Simulation summary

Crystal; System; Method; Remark; Result
CH₃-terminated amorphous SiO₂ (4.1 Si-CH₃ nm⁻²); "In atom (in C2H6In; bonded to 2 C, and to O of the surface) of reacted InMe3 (split into C2H6In (on O) and CH3 (on Si)), coverage 0.69 per nm²"; r2SCAN ΔSCF on r2SCAN+rVV10 geometries; "its lab check passed, but had no case like this; one small patch, and a learned potential made the glass; its calibration, in a metal, may not carry over; other products may be lower"; indium 3d5/2 ionisation energy referred to the adsorbate-free surface's vacuum level after calibration against a single measured line 450.55 eV
clean a-InGaZnO₄ slab; "surface In atom (bonded to 4 O, and to O of the adsorbate; 1.1 Å below the adsorbate-free surface's top heavy atom) beside reacted acetic acid (split into C2H3O2 (on In and Zn) and H (on O)), coverage 0.86 per nm²"; PBEsol ΔSCF on r2SCAN+rVV10 geometries; "its lab check passed, but had no case like this; one small patch, and a learned potential made the glass; its calibration, in a metal, may not carry over; other products may be lower"; indium 3d5/2 ionisation energy referred to the adsorbate-free surface's vacuum level after calibration against a single measured line 450.67 eV
fluorinated bixbyite In₂O₃(111) slab with 10.1 F atoms per nm² of surface; "surface In atom (bonded to 3 O and 4 F; 1.9 Å below the surface's top heavy atom)"; r2SCAN ΔSCF on r2SCAN+rVV10 geometries; "its lab check passed, but had no case like this; one of several forms of this termination; its calibration, in a metal, may not carry over"; In 3d5/2 binding energy (referenced to the vacuum level, calibrated to one measured line) 451.22 eV
clean InP(110) surface; "surface In atom (bonded to 3 P, and to O of the adsorbate; 0.5 Å below the adsorbate-free surface's top heavy atom) beside intact adsorbed EtOH, coverage 0.68 per nm²"; r2SCAN ΔSCF on r2SCAN+rVV10 geometries; "its lab check passed, but had no case like this; its calibration, in a metal, may not carry over"; indium 3d5/2 ionisation energy referred to the adsorbate-free surface's vacuum level after calibration against a single measured line 449.32 eV
Si(100)-(2×1), with one H on each dimer atom; "In atom (in C2H6In; bonded to 2 C, and to Si of the surface) of the adsorbed product of the step Si-H* + InMe3 → Si-InMe2* + CH4, coverage 0.85 per nm²"; HSE06 ΔSCF on r2SCAN+rVV10 geometries; "its lab check passed, but had no case like this; its calibration, in a metal, may not carry over; the product may have lower forms"; indium 3d5/2 ionisation energy referred to the adsorbate-free surface's vacuum level after calibration against a single measured line 449.29 eV
clean RuAl(110) surface; "In atom (in ClIn; bonded to Cl, and to 2 Ru of the surface) of reacted InCl3 (split into ClIn (on Ru) and 2 × Cl (on Al and Ru)), coverage 1.00 per nm²"; r2SCAN ΔSCF on r2SCAN+rVV10 geometries; "its lab check passed, but had no case like this; its calibration, in a metal, may not carry over; other products may be lower"; EB(In 3d5/2) (EF = 0, calibrated to one experimental line) 443.80 eV
bare Ir(111); "In atom (in Cl2In; bonded to 2 Cl, and to 3 Ir of the surface) of reacted InCl3 (split into Cl2In (on Ir) and Cl (on Ir)), coverage 0.98 per nm²"; r2SCAN ΔSCF on r2SCAN+rVV10 geometries; "its lab check passed, but had no case like this; its calibration, in a metal, may not carry over; other products may be lower"; EB(In 3d5/2) (EF = 0, calibrated to one experimental line) 443.95 eV
bare Mo(110); "In atom (in C2H6In; bonded to 2 C, and to 4 Mo of the surface) of the adsorbed product of the step InMe3 → InMe2* + Me*, coverage 0.89 per nm²"; PBEsol ΔSCF on r2SCAN+rVV10 geometries; "its lab check passed, but had no case like this; its calibration, in a metal, may not carry over; the product may have lower forms"; EB(In 3d5/2) (EF = 0, calibrated to one experimental line) 443.77 eV
hydroxylated wurtzite ZnO(0001), with 5.6 bridging OH per nm²; "In atom (in C2H6In; bonded to 2 C, and to 2 O of the surface) of reacted InMe3 (split into C2H6In (on O) and CH3 (on Zn)), coverage 0.92 per nm²"; PBEsol ΔSCF on r2SCAN+rVV10 geometries; "its lab check passed, but had no case like this; the slab has an unscreened polarization field; the slab's own field lowers the top's lines by roughly 0.2 eV against the substrate's; its calibration, in a metal, may not carry over; other products may be lower"; indium 3d5/2 ionisation energy referred to the adsorbate-free surface's vacuum level after calibration against a single measured line 447.52 eV
hydroxyl-terminated α-Al₂O₃(0001) at a bridging OH coverage of 15.3 nm⁻²; "In atom (in C2H6In; bonded to 2 C, and to 2 O of the surface) of the adsorbed product of the step O-H* + InMe3 → O-InMe2* + CH4, coverage 0.73 per nm²"; r2SCAN ΔSCF on r2SCAN+rVV10 geometries; "its lab check passed, but had no case like this; its calibration, in a metal, may not carry over; the product may have lower forms"; indium 3d5/2 ionisation energy referred to the adsorbate-free surface's vacuum level after calibration against a single measured line 448.80 eV
bare (100)-oriented germanium surface with asymmetric dimers in a primitive (2×2) pattern; "In atom (in C2H6In; bonded to 2 C, and to Ge of the surface) of reacted InMe3 (split into C2H6In (on Ge) and CH3 (on Ge)), coverage 0.78 per nm²"; PBEsol ΔSCF on r2SCAN+rVV10 geometries; "its lab check passed, but had no case like this; its calibration, in a metal, may not carry over; other products may be lower"; indium 3d5/2 ionisation energy referred to the adsorbate-free surface's vacuum level after calibration against a single measured line 449.16 eV
clean In₀.₅Ga₀.₅As(110) surface; "surface In atom (bonded to 3 As; 0.7 Å below the surface's top heavy atom; one of 3 alike)"; HSE06 ΔSCF on r2SCAN+rVV10 geometries; "its lab check passed, but had no case like this; the alloy is an ordered stand-in; its calibration, in a metal, may not carry over"; In 3d5/2 binding energy (referenced to the vacuum level, calibrated to one measured line) 449.34 eV
bare (010) surface of NiSi (space group Pnma, b < a and b < c); In atom (bonded to 2 C, and to 2 Ni of the surface) of intact adsorbed InMe3, coverage 0.89 per nm²; RPBE ΔSCF on r2SCAN+rVV10 geometries; "its lab check passed, but had no case like this; the thin slab distorts; the surface is metastable, as it has a lower form; partly dissociated, with a bond stretched by over 18%; its calibration, in a metal, may not carry over; at best metastable, as a reacted form is lower"; EB(In 3d5/2) (EF = 0, calibrated to one experimental line) 443.82 eV
gaseous (3-dimethylaminopropyl)dimethylindium (InMe2(dmp)); In atom (bonded to 3 C and N), isolated molecule; r2SCAN ΔSCF on r2SCAN+rVV10 geometries; "its lab check passed, but lacked some of these elements; its calibration, in a metal, may not carry over"; In 3d5/2 binding energy (referenced to the vacuum level, calibrated to one measured line) 449.16 eV
gaseous isopropoxodimethylindium (InMe2(OiPr)); In atom (bonded to O and 2 C), isolated molecule; PBEsol ΔSCF on r2SCAN+rVV10 geometries; "its lab check passed, but lacked some of these elements; its calibration, in a metal, may not carry over"; In 3d5/2 binding energy (referenced to the vacuum level, calibrated to one measured line) 450.68 eV
pristine C54 TiSi₂(001); "In atom (in C2H6In; bonded to 2 C, and to 2 Si and 2 Ti of the surface) of reacted InMe3 (split into C2H6In (on Si and Ti) and CH3 (on Si)), coverage 0.64 per nm²"; PBEsol ΔSCF on r2SCAN+rVV10 geometries; "its lab check passed, but had no case like this; the thin slab distorts; the surface is metastable, as it has a lower form; its calibration, in a metal, may not carry over; other products may be lower"; EB(In 3d5/2) (EF = 0, calibrated to one experimental line) 444.15 eV